## Cu(111) surface alloy with 25 at.% Mo in the outermost layer
PBEsol results
remark: the added element's arrangement is assumed
work function φ: 4.7 eV

## NiAl (space group Pm-3m, #221), (3 -1 1) surface plane, unreconstructed, vicinal to Al-ended (100), lowest-energy edge termination in PBEsol at midway chemical potentials, whose least coordinated atom is Al with 7 neighbours, with 1 fewer Al atom per period than the crystal and its terraces would have
LDA on rescaled PBEsol geometries results
remark: not checked against measurements
work function φ: 4.5 eV

## Mo<sub>5</sub>Si<sub>3</sub> (space group I4/mcm, #140), (101) surface plane, outer planes as cut: Mo/MoSi/Mo/Si at depths of 0.0/0.1/0.2/0.5 Å, axes: 9.7 × 9.7 × 4.9 Å
RPBE//rev-vdW-DF2 results
remark: not checked against measurements
work function φ: 4.0 eV

## Rh<sub>2</sub>Si (space group Pnma, #62), (012) surface plane, outer planes as cut: Rh/Rh/Si/Si at depths of 0.0/0.1/0.3/0.5 Å, axes: 5.5 × 3.9 × 7.4 Å
r2SCAN+rVV10//rev-vdW-DF2 results
remark: not checked against measurements
work function φ: 4.7 eV

## CoSi2, (110) surface, fluorite structure, unreconstructed, terrace ending in a whole Si-Co-Si layer, vicinal to (111), second lowest-energy edge termination in PBEsol at midway chemical potentials, whose least coordinated atom is Si with 3 neighbours, with 1 more Si atom per period than the crystal and its terraces would have
LDA on rescaled PBEsol geometries results
remark: not checked against measurements
work function φ: 5.1 eV

## Al (space group Fm-3m, #225), (3 -1 1) surface plane, unreconstructed, vicinal to (100)
PBEsol results
remark: not checked against measurements
work function φ: 4.2 eV

## Mo(110) surface alloy with 25 at.% Si in the outermost layer
RPBE results
remark: the added element's arrangement is assumed
work function φ: 4.3 eV

## Al<sub>3</sub>Sc (space group Pm-3m, #221), (110) surface plane, outer planes as cut: Al2/AlSc/Al2/AlSc at depths of 0.0/1.4/2.9/4.3 Å
RPBE//rev-vdW-DF2 results
remark: not checked against measurements
work function φ: 4.0 eV

## ScSi (space group Cmcm), (021) surface, outer planes as cut: Sc/Sc/Si/Si at depths of 0.0/0.2/1.3/1.8 Å, axes: 4.0 × 9.9 × 3.7 Å
rev-vdW-DF2 results
remark: not checked against measurements
work function φ: 3.4 eV

## Ni<sub>2</sub>Al<sub>3</sub> (space group P-3m1, #164), (01-11) surface plane, outer planes as cut: Ni/Al/Al/Ni at depths of 0.0/0.4/1.4/1.8 Å, axes: 4.0 × 4.0 × 4.9 Å
rev-vdW-DF2 results
remark: not checked against measurements
work function φ: 4.8 eV

## Co(0001) with Cr in a quarter of its top layer
r2SCAN+rVV10 results
remark: the added element's arrangement is assumed
work function φ: 4.9 eV

## Ru(0001) under 1.5% of biaxial tension
RPBE results
work function φ: 4.8 eV

## VSi2 (space group P6222), (10-13) surface, outer planes as cut: Si/Si2/V/Si2 at depths of 0.0/0.3/0.6/0.9 Å
RPBE//rev-vdW-DF2 results
remark: not checked against measurements
work function φ: 4.6 eV
experimental value: VSi2 (P6222): work function = 3.2 eV (298 K)

## NbAl3 (space group I4/mmm), (001) surface, outer planes as cut: AlNb/Al2/AlNb/Al2 at depths of 0.0/2.2/4.3/6.5 Å, axes: 3.8 × 3.8 × 8.6 Å
optB88-vdW//rev-vdW-DF2 results
remark: not checked against measurements
work function φ: 4.6 eV

## PtSi (space group Pnma, #62), (011) surface plane, outer planes as cut: Si2/Si2/Pt2/Pt2 at depths of 0.0/1.0/1.9/2.2 Å, axes: 5.7 × 3.6 × 6.0 Å
RPBE//rev-vdW-DF2 results
remark: not checked against measurements; the surface reconstructs far from this termination
work function φ: 4.2 eV
experimental value: PtSi (Pnma): work function = 5.4 eV (approximate mid-value of reported values)

## RuAl (space group Pm-3m, #221), (6 5 -1) surface plane, unreconstructed, vicinal to (110)
r2SCAN+rVV10 on rescaled PBEsol geometries results
remark: not checked against measurements; run without spin, though a magnetic state lies lower
work function φ: 4.8 eV

## Ir(111) surface alloy with 25 at.% Bi in the outermost layer
RPBE results
remark: the added element's arrangement is assumed
work function φ: 4.0 eV

## TiSi<sub>2</sub> (space group Fddd, #70), (111) surface plane, outer planes as cut: Ti/Ti/Si/Si at depths of 0.0/0.9/1.3/2.2 Å, axes: 4.8 × 8.3 × 8.5 Å
r2SCAN+rVV10//rev-vdW-DF2 results
remark: not checked against measurements
work function φ: 3.3 eV
experimental value: TiSi2 (Fddd): work function = 3.95 eV

## Zn(0001)
r2SCAN+rVV10 results
work function φ: 4.0 eV

## Pt (space group Fm-3m, #225), (775) surface plane, unreconstructed, vicinal to (111)
r2SCAN+rVV10 on rescaled PBEsol geometries results
remark: not checked against measurements; run without spin, though a magnetic state lies lower
work function φ: 5.7 eV
experimental value: Pt (fcc, Fm-3m): work function = 5.65 eV (298 K)

## Al<sub>3</sub>Ta (space group I4/mmm, #139), (001) surface plane, outer planes as cut: AlTa/Al2/AlTa/Al2 at depths of 0.0/2.1/4.3/6.4 Å, axes: 3.8 × 3.8 × 8.6 Å
r2SCAN+rVV10//rev-vdW-DF2 results
remark: not checked against measurements
work function φ: 4.5 eV
experimental value: Al3Ta (phase not stated): work function = 3 eV (1500 K, approximate)

## NbSi<sub>2</sub> (space group P6<sub>4</sub>22, #181), (10-12) surface plane, outer planes as cut: NbSi/Nb/NbSi/Si at depths of 0.0/0.5/0.9/1.3 Å
rev-vdW-DF2 results
remark: not checked against measurements
work function φ: 4.0 eV
experimental value: NbSi2 (P6222): work function = 4.19 eV (298 K)

## TiN (space group Fm-3m, #225), (375) surface plane, unreconstructed, vicinal to N-ended (111), second lowest-energy edge termination in PBEsol at midway chemical potentials, whose least coordinated atom is N with 2 neighbours, stoichiometric
RPBE on rescaled PBEsol geometries results
remark: not checked against measurements
work function φ: 6.1 eV
experimental value: TiN (Fm-3m): work function = 3.74 eV (approximate value)

## WAl5 (space group P6322), (0001) surface, outer planes as cut: Al2W/Al3/Al2W/Al3 at depths of 0.0/2.2/4.4/6.6 Å
optB88-vdW//rev-vdW-DF2 results
remark: not checked against measurements
work function φ: 4.4 eV

## ZrAl3 (space group I4/mmm), (001) surface, outer planes as cut: Zr/Al/Al2/Al at depths of 0.0/0.1/2.3/4.4 Å, axes: 4.0 × 4.0 × 17.3 Å
r2SCAN+rVV10//rev-vdW-DF2 results
remark: not checked against measurements
work function φ: 4.1 eV
experimental value: ZrAl3 (phase not stated): work function = 3.31 eV (1400 K, approximate)

## RhSi (space group Pnma, #62), (101) surface plane, outer planes as cut: Rh2/Rh2/Si/Si at depths of 0.0/1.7/1.9/2.4 Å, axes: 5.6 × 3.1 × 6.4 Å
rev-vdW-DF2 results
remark: not checked against measurements
work function φ: 4.6 eV

## W(110), with half a layer of O in threefold hollows (2×1)
r2SCAN+rVV10 results
work function φ: 5.1 eV

## pseudomorphic monolayer of W on Ta(110)
r2SCAN+rVV10 results
remark: the added element's arrangement is assumed
work function φ: 4.8 eV

## Pd<sub>2</sub>Si (space group P-62m, #189), (10-11) surface plane, outer planes as cut: Pd/Si/PdSi/Si at depths of 0.0/0.2/0.7/1.2 Å
optB88-vdW//rev-vdW-DF2 results
remark: not checked against measurements
work function φ: 4.8 eV
experimental value: Pd2Si (P-62m): work function = 5.1 eV

## MoSi<sub>2</sub> (space group I4/mmm, #139), (211) surface plane, outer planes as cut: Si/Mo/Si/Si at depths of 0.0/0.5/0.9/1.4 Å, axes: 3.2 × 3.2 × 7.9 Å
r2SCAN+rVV10//rev-vdW-DF2 results
remark: not checked against measurements
work function φ: 4.6 eV
experimental value: MoSi2 (I4/mmm): work function = 4.73 eV

## TiSi (space group Pnma, #62), (011) surface plane, outer planes as cut: Ti2/Ti2/Si2/Si2 at depths of 0.0/0.7/1.5/2.1 Å, axes: 6.5 × 3.6 × 5.0 Å
r2SCAN+rVV10//rev-vdW-DF2 results
remark: not checked against measurements
work function φ: 3.6 eV

## PdAl (space group P2<sub>1</sub>3, #198), (201) surface plane, outer planes as cut: Al/Al/Al/Pd at depths of 0.0/0.4/0.7/0.9 Å
r2SCAN+rVV10//rev-vdW-DF2 results
remark: not checked against measurements
work function φ: 4.5 eV